Simulation summary

formula; symmetry; theory; result
Mg-Cu compound MgCu₃; Pmmn; LDA; electronic density of states near the Fermi level (within about 0.2 eV) 0.286 states/eV per atom
Pb₃ZnS₂Se₂; P3m1; LDA; CBM effective mass 0.48 m_e